transition-state theory on optB88-vdW//r2SCAN+rVV10 predicts that the reaction [C4H9S]* + HfCl4 → Cl* + [C4H9S]HfCl3 at a full inhibitor layer of butanethiol (bound by BuSH + NH2* → C4H9S* + NH3; 3.8 per nm²), less one molecule per cell, on aminated m-HfO2(001) (3.8 μ-NH2 and 3.8 μ-OH per nm²) (10 Pa gas pressure, 1.06 nm² cell) (remark: not checked against measurements; in the adsorbed product the ligand only bridges to the surface; no saddle was found; the product can fall back, so it assumes a further step that takes 1 s; the products lie above the transition state; the slab has a lower form; with estimated vibrations) has a base-10 logarithm of the per-site net rate in s⁻¹ at 150 °C, assuming no competing reactions of -9.7, a base-10 logarithm of the per-site net rate in s⁻¹ at 250 °C, assuming no competing reactions of -6.0 and a base-10 logarithm of the per-site net rate in s⁻¹ at 350 °C, assuming no competing reactions of -1.9.
transition-state theory on HSE06-D3(BJ)//r2SCAN+rVV10 gives the reaction O-H* + HfCl4 → O-HfCl3* + HCl at a full inhibitor layer of octylphosphonic acid (bound by OctPO3H2 + OH* → PC8H18O3* + H2O; 4.1 per nm²), less one molecule per cell, on amorphous SiO2 surface bearing 4.1 OH groups per nm² (10 Pa gas pressure, 1.45 nm² cell) (remark: not checked against measurements; from a constrained structure, not a true saddle; one patch of a glass that a learned potential made; the reference layer relaxed to a lower form; the slab has a lower form; the top may be a constrained point on the way into the layer; with estimated vibrations) a base-10 logarithm of the per-site net rate in s⁻¹ at 150 °C, assuming no competing reactions of 2.6, a base-10 logarithm of the per-site net rate in s⁻¹ at 250 °C, assuming no competing reactions of 2.0 and a base-10 logarithm of the per-site net rate in s⁻¹ at 350 °C, assuming no competing reactions of 1.6.
transition-state theory on r2SCAN+rVV10 predicts that the reaction Hf(NMe2)4 → Hf(NMe2)3* + NMe2* (Hf(NMe2)4 = tetrakis(dimethylamido)hafnium) at a full inhibitor layer of 1-octanethiol (bound by OctSH → C8H17S* + ½ H2; 6.1 per nm²) on bare W(110) (1.48 nm² cell, gas at 10 Pa) (remark: not checked against measurements; from a constrained structure, not a true saddle; the final products' energy is unknown; the inhibitors move aside, over an unknown barrier; with estimated vibrations) has a base-10 logarithm of the per-site net rate in s⁻¹ at 150 °C, assuming no competing reactions of -176.1, a base-10 logarithm of the per-site net rate in s⁻¹ at 250 °C, assuming no competing reactions of -143.8 and a base-10 logarithm of the per-site net rate in s⁻¹ at 350 °C, assuming no competing reactions of -121.8.
transition-state theory on rev-vdW-DF2//r2SCAN+rVV10 predicts that the reaction [C5H4N]* + HfCp2Me2 → Me* + [C5H4N]Hf(C5H5)2Me* (HfCp2Me2 = bis(cyclopentadienyl)dimethylhafnium) at a full inhibitor layer of pyridine (bound by pyridine → C5H4N* + ½ H2; 4.7 per nm²), less one molecule per cell, on bare Cu(111) (1.48 nm² cell, gas at 10 Pa) (remark: not checked against measurements; an unconfirmed saddle; the product can fall back, so it assumes a further step that takes 1 s; with estimated vibrations) has a base-10 logarithm of the per-site net rate in s⁻¹ at 150 °C, assuming no competing reactions of -29.0, a base-10 logarithm of the per-site net rate in s⁻¹ at 250 °C, assuming no competing reactions of -26.2 and a base-10 logarithm of the per-site net rate in s⁻¹ at 350 °C, assuming no competing reactions of -24.2.
transition-state theory on r2SCAN+rVV10 gives the reaction Ru(EtCp)(NC4H4) → Ru(EtCp)* + NC4H4* (Ru(EtCp)(NC4H4) = (ethylcyclopentadienyl)(pyrrolyl)ruthenium) at a full inhibitor layer of acetylacetone (enol) (bound by Hacac → C5H7O2* + ½ H2; 3.4 per nm²) on pristine TiN(100) (10 Pa gas pressure, 1.78 nm² cell) (remark: not checked against measurements; a surface atom is drawn up, over an unknown barrier; from a constrained structure, not a true saddle; its electronic state is in doubt; the final products' energy is unknown; with estimated vibrations) a base-10 logarithm of the per-site net rate in s⁻¹ at 150 °C, assuming no competing reactions of -72.9, a base-10 logarithm of the per-site net rate in s⁻¹ at 250 °C, assuming no competing reactions of -59.2 and a base-10 logarithm of the per-site net rate in s⁻¹ at 350 °C, assuming no competing reactions of -49.9.
transition-state theory on optB88-vdW//r2SCAN+rVV10 gives the reaction C8H17S* + H2 → OctSH + H* at a full inhibitor layer of 1-octanethiol (bound by OctSH → C8H17S* + ½ H2; 5.7 per nm²) on clean ruthenium (0001) surface (10 Pa gas pressure, 1.57 nm² cell) (remark: r2SCAN+rVV10 missed its lab check on layers' densities and losses; a lower path may exist; the loss may only thin the layer) a base-10 logarithm of the per-site net rate in s⁻¹ at 150 °C, assuming no competing reactions of -27.8, a base-10 logarithm of the per-site net rate in s⁻¹ at 250 °C, assuming no competing reactions of -20.6, a base-10 logarithm of the per-site net rate in s⁻¹ at 350 °C, assuming no competing reactions of -15.8 and a base-10 logarithm of the per-site net rate in s⁻¹ at 450 °C, assuming no competing reactions of -12.3.